Computed values

Calculations on hexagonal Co4 Cu1 Ni3 [P$\bar{6}$m2, No. 187] with phonons alone in PBEsol, with the spins held in order, at 300 K yield a ρ$_{ph}$(300 K) of 2.88 micro-ohm cm and a phonon-limited electron mean free path at 300 K of 50.6 nm.
Calculations on trigonal B8 N3 Sc6 V1 [P$\bar{3}$m1, No. 164] (spin-orbit: if heavy) with phonons alone in r²SCAN, at 300 K yield a ρ$_{ph}$(300 K) of 20.13 micro-ohm cm and a r2SCAN electron mean free path at 300 K, including any spin-orbit correction of 14.8 nm.
With phonons alone in r²SCAN, at 300 K, we obtain for hexagonal N1 Zr1 [P6$_{3}$/mmc, No. 194] (spin-orbit: if heavy) a ρ$_{ph}$(300 K) of 31.17 micro-ohm cm and a r2SCAN electron mean free path at 300 K, including any spin-orbit correction of 17.4 nm. When N1 Zr1 (cubic (A1), Fm-3m) is measured, the resistivity is 13.6 μΩ cm.
Calculations on hexagonal Co3 Ge2 Sn1 [P6/mmm, No. 191] (spin-orbit: if heavy) with the Boltzmann equation for a metal (on r²SCAN's electron-phonon coupling, with PBEsol's spin-orbit correction) yield a ρ$_{ph}$(300 K) of 9.13 micro-ohm cm, a ρ$_{ph}$(300 K) along the best-conducting direction (r2SCAN, SOC-corrected where applicable) of 3.42 micro-ohm cm, a resistivity anisotropy ρ$_{max}$/ρ$_{min}$ (r2SCAN, with any spin-orbit correction) of 16.34, a r2SCAN electron mean free path at 300 K, including any spin-orbit correction of 12.2 nm, a Drude relaxation time at 300 K (r2SCAN, with any spin-orbit correction) of 21.1 fs and a r2SCAN resistivity of a square wire of width 8 nm at 300 K, including any spin-orbit correction of 5.3 micro-ohm cm.
Calculations on hexagonal Al1 B8 Hf1 Ti2 [P6/mmm, No. 191] (spin-orbit: if heavy) with the Boltzmann equation for a metal (on r²SCAN's electron-phonon coupling, with PBEsol's spin-orbit correction) yield a ρ$_{ph}$(300 K) of 13.17 micro-ohm cm, a ρ$_{ph}$(300 K) along the best-conducting direction (r2SCAN, SOC-corrected where applicable) of 12.50 micro-ohm cm, a resistivity anisotropy ρ$_{max}$/ρ$_{min}$ (r2SCAN, with any spin-orbit correction) of 1.18, a r2SCAN electron mean free path at 300 K, including any spin-orbit correction of 16.7 nm, a Drude relaxation time at 300 K (r2SCAN, with any spin-orbit correction) of 25.5 fs and a r2SCAN resistivity of a square wire of width 8 nm at 300 K, including any spin-orbit correction of 31.5 micro-ohm cm.
Calculations on Ta3B4 [Immm] (spin-orbit: if heavy) with the Boltzmann equation for a metal (on r²SCAN's electron-phonon coupling, with PBEsol's spin-orbit correction) yield a ρ$_{ph}$(300 K) of 11.33 micro-ohm cm, a ρ$_{ph}$(300 K) along the best-conducting direction (r2SCAN, SOC-corrected where applicable) of 9.50 micro-ohm cm, a resistivity anisotropy ρ$_{max}$/ρ$_{min}$ (r2SCAN, with any spin-orbit correction) of 1.37, a r2SCAN electron mean free path at 300 K, including any spin-orbit correction of 10.7 nm, a Drude relaxation time at 300 K (r2SCAN, with any spin-orbit correction) of 13.0 fs and a r2SCAN resistivity of a square wire of width 8 nm at 300 K, including any spin-orbit correction of 20.6 micro-ohm cm.
With the Boltzmann equation for a metal (on r²SCAN's electron-phonon coupling, with PBEsol's spin-orbit correction), we obtain for hexagonal B1 Re2 [P6$_{3}$/mmc, No. 194] (spin-orbit: if heavy) a ρ$_{ph}$(300 K) of 19.50 micro-ohm cm, a ρ$_{ph}$(300 K) along the best-conducting direction (r2SCAN, SOC-corrected where applicable) of 15.40 micro-ohm cm, a resistivity anisotropy ρ$_{max}$/ρ$_{min}$ (r2SCAN, with any spin-orbit correction) of 1.46, a r2SCAN electron mean free path at 300 K, including any spin-orbit correction of 4.7 nm, a Drude relaxation time at 300 K (r2SCAN, with any spin-orbit correction) of 7.4 fs and a r2SCAN resistivity of a square wire of width 8 nm at 300 K, including any spin-orbit correction of 20.7 micro-ohm cm.
With phonons alone in r²SCAN, at 300 K, we obtain for theta-CuGa$_{2}$ [P4/mmm, No. 123] (spin-orbit: if heavy) a ρ$_{ph}$(300 K) of 7.31 micro-ohm cm and a r2SCAN electron mean free path at 300 K, including any spin-orbit correction of 14.1 nm.
With phonons alone in r²SCAN, at 300 K, we obtain for Ti2CN [R-3m] (spin-orbit: if heavy) a ρ$_{ph}$(300 K) of 12.98 micro-ohm cm and a r2SCAN electron mean free path at 300 K, including any spin-orbit correction of 7.0 nm.
Calculations on orthorhombic Co7 Hf2 [Fmmm, No. 69] with phonons alone in PBEsol, with the spins held in order, at 300 K yield a ρ$_{ph}$(300 K) of 37.44 micro-ohm cm and a phonon-limited electron mean free path at 300 K of 6.6 nm.
Calculations on trigonal Al1 Co3 Fe2 [P$\bar{3}$m1, No. 164] with phonons alone in PBEsol, with the spins held in order, at 300 K yield a ρ$_{ph}$(300 K) of 5.06 micro-ohm cm and a phonon-limited electron mean free path at 300 K of 27.8 nm.
Calculations on hexagonal B6 Be2 Sc1 Zr3 [P6/mmm, No. 191] (spin-orbit: if heavy) with phonons alone in r²SCAN, at 300 K yield a ρ$_{ph}$(300 K) of 14.26 micro-ohm cm and a r2SCAN electron mean free path at 300 K, including any spin-orbit correction of 10.2 nm.